{"compound": "silicon dangling bond with three oxygen back bonds near the interface between SiO₂ and Si(001) (model 2)", "system": "2.6 Å into the amorphous SiO2 from interface 1, total charge 0, reaction: Si• + H2 → Si-H + H", "method": "LC-ωPBE", "remark": "one path at one site in one model; the reactants have a lower arrangement; the same calculation in HSE06 missed its lab check", "ΔE_IS vs. DB⁰ + H₂(g) [eV]": 0.27}
{"compound": "a Si dangling bond (backed by two C and one N) near the interface of nitrided SiO2 on 4H-SiC(11-20)", "system": "0.6 Å into the 4H-SiC from interface 2, total charge 0, reaction: Si• + H2 → Si-H + H", "method": "r2SCAN+rVV10", "remark": "one path at one site in one model; the same calculation in HSE06 missed its lab check", "ΔE_IS vs. DB⁰ + H₂(g) [eV]": 0.28, "energy of the separated products relative to the separated reactants [eV]": 0.70}